DFT results

We ran r2SCAN+U on RbCrW2O8 (space group P-3m1, trigonal) and found that its enthalpy of formation is -2.27 eV/atom.